harmonic transition-state theory on r²SCAN+rVV10//rev-vdW-DF2 predicts that decomposition of adsorbed Al(CH3)3F to adsorbed Al(CH3)2F and adsorbed CH3 on Al/Ru-terminated RuAl(110) (remark: the same calculation in rev-vdW-DF2 missed its lab check on barriers; the slab's lower magnetic state isn't used) has a log10 of the backward rate constant in s⁻¹ (300 °C, per site at unit coverages) of 2.4.
harmonic transition-state theory on optB88-vdW//rev-vdW-DF2 gives the elementary step MoN(PF3)3* → Mo(PF3)3* + N* over Mo/N-terminated β-Mo2N(001) (remark: the same calculation in rev-vdW-DF2 missed its lab check on barriers) a log10 of the backward rate constant in s⁻¹ (300 °C, per site at unit coverages) of 8.3.